compound & symmetry & case & method & result \\
\hline
BeHg2Zn2Te5 & R3m & - & PBE & lattice parameter a 4.425 Å; unit-cell edge length c 54.86 Å; density 6.313 g/cm³; ⟨d_NN⟩ 2.670 Å \\
La2LuAlO6 & C2/m & -1.6% uniaxial strain along [001] & r2SCAN & lattice parameter a 9.702 Å; cell parameter along the b axis 5.647 Å; unit-cell edge length c 5.583 Å; density 7.532 g/cm³; ⟨d_NN⟩ 2.029 Å; smallest first-neighbour distance of oxygen 1.898 Å \\
Co2PtNiSi4 & Pm & at 6 GPa & PBEsol & lattice parameter a 5.149 Å; cell parameter along the b axis 3.276 Å; unit-cell edge length c 5.748 Å; density 8.289 g/cm³; ⟨d_NN⟩ 2.270 Å; smallest first-neighbour distance of silicon 2.209 Å \\
Fe6PtNi & P4/mmm & -0.75% biaxial strain in the (110) plane & PBEsol & lattice parameter a 3.913 Å; unit-cell edge length c 6.138 Å; density 10.41 g/cm³; ⟨d_NN⟩ 2.463 Å; smallest first-neighbour distance of nickel 2.439 Å; longest Ni bond length in the first coordination shell 2.439 Å \\